Within HSE06 on r2SCAN geometries, rutile GeO2 (P42/mnm) doped with Ti on 6.25% of the Ge sites (2.2×10²¹ cm⁻³) (neutral dopants on a regular lattice, r2SCAN cell of the dopant-free crystal, SOC off) (remark: not checked against measurements) is found to have a mean energy of the lowest Ti d level in the conduction band above the valence band edge of 4.12 eV, a bottom of the lowest Ti d level in the conduction band, above the valence band edge of 4.11 eV, an upper band edge of the lowest Ti d-like conduction-band state above the valence band maximum of 4.14 eV, an occupancy of the lowest Ti d level in the conduction band of 0.0 % and a Ti character of the lowest Ti d-derived conduction-band level of 84 %.